YV6W (P-1)
functional: r2SCAN meta-GGA
theoretical density: 7.38 g/cm3
energy above the convex hull of competing phases: 48 meV per atom
atomisation energy per atom: 5.00 eV atom⁻¹
electronic DOS g(EF): 1.17 per eV per atom

monoclinic O2PbZr3 (Pc)
functional: r²SCAN+rVV10
maximum on-site magnetic moment: 0.13 μB
magnetization: 0.02 T
magnitude of the spin polarisation of the Fermi-level density of states: 11 %
min(E_non-FM) − EFM: 6 meV per magnetic atom

rhombohedral As3AuTh4 (R-3m)
functional: r²SCAN+rVV10
mean atomic volume: 27.2 Å^3/atom

MnSiO4 (I41md)
functional: r2SCAN meta-GGA
stabilization energy of the best altermagnetic state over the best non-altermagnetic state: 0.0 meV per magnetic atom
mean altermagnetic spin-splitting energy ⟨ΔE⟩: 0.104 eV
largest altermagnetic band splitting: 0.51 eV

rhombohedral Ge2Hg3Na2 (R-3m)
functional: r2SCAN meta-GGA
ΔHf: 0.01 eV atom⁻¹

tetragonal Ag2AsIn (P4/nmm)
functional: r²SCAN+rVV10
mean atomic volume: 19.9 Å^3/atom

hexagonal BFe3Mn3Si2 (P-62m)
functional: r2SCAN meta-GGA
mean atomic volume: 11.4 Å^3/atom

monoclinic Ni3RhSi4 (Pm)
functional: PBEsol+DMFT at 600 K with a fixed double counting, paramagnetic
DMFT gap in the paramagnetic phase: 0.0 eV
DFT+DMFT mass enhancement factor: 1.12
γ per formula unit (DMFT): 5.0 mJ/(mol K²)
max. local √⟨m_z²⟩ (DMFT): 1.14 μB
maximum persistent local magnetic moment along one axis in the paramagnetic state (DMFT): 0.04 μB

tetragonal Fe2ScSi2Sm(0 0 1) surface (P4/nmm)
functional: r2SCAN meta-GGA
electron work function: 2.54 eV

orthorhombic B2FeMn (Pmmn)
functional: DFT (PBEsol)
ΔHf: -0.47 eV atom⁻¹

AgIn2O2(OH)4 (P-1), (001) surface
functional: r²SCAN+rVV10
remark: perhaps lowered by a distortion
specific surface energy: 1.18 J/m2

Ba3Ni2O5 (C2)
functional: r²SCAN+U
ΔHf: -2.11 eV atom⁻¹

orthorhombic Ca2Fe2N5Ta (Pnma)
functional: r2SCAN meta-GGA
ΔHf: -0.90 eV atom⁻¹

cubic Ag2AlIO6 (Fm-3m)
functional: r²SCAN+rVV10
shear modulus μ: 84 GPa
Young's modulus (Y): 219 GPa

trigonal Cl9Mn5Te (P-3m1)
functional: a test of r²SCAN+rVV10's magnetic order (no splitting calculated)
mean AM spin splitting at the HSE06 level: 0.000 eV

tetragonal DyMn2Si2 (I4/mmm)
functional: r2SCAN meta-GGA
incompressibility: 131 GPa

YIn4N5 (R3m)
functional: r2SCAN meta-GGA
theoretical density: 6.60 g/cm3
energy above the convex hull of competing phases: 45 meV per atom
atomisation energy per atom: 4.19 eV atom⁻¹
electronic DOS g(EF): 0.03 per eV per atom

Ge5Si3O16 (Cmmm)
functional: G0W0 from r²SCAN (with r²SCAN's spin-orbit coupling added)
calculated direct bandgap Eg,dir (G0W0 with SOC): 5.82 eV
calculated energy of the minimum direct gap above Eg in G₀W₀ with SO coupling: 0.00 eV

tetragonal OSrZn (P4/nmm)
functional: r2SCAN meta-GGA
mean atomic volume: 17.0 Å^3/atom

CsMn4NCl6 (F-43m)
functional: r²SCAN+U+rVV10
incompressibility: 31 GPa

orthorhombic Se5TiY2 (Pnma), spin-restricted
functional: r²SCAN+rVV10
ΔHf: -1.81 eV atom⁻¹

orthorhombic AgPt3Ti2 (Pmc2_1)
functional: r2SCAN meta-GGA
theoretical density: 13.83 g/cm3
energy above the convex hull of competing phases: 67 meV per atom
atomisation energy per atom: 5.66 eV atom⁻¹
electronic DOS g(EF): 0.39 per eV per atom

tetragonal B2Fe3 (P4/mbm)
functional: r2SCAN meta-GGA
theoretical density: 7.12 g/cm3
energy above the convex hull of competing phases: -4 meV per atom
atomisation energy per atom: 5.52 eV atom⁻¹
electronic DOS g(EF): 0.43 per eV per atom

hexagonal As4InLaMg3 (P6_3mc)
functional: r²SCAN+rVV10
total magnetic moment per atom: 0.00 μ_B/atom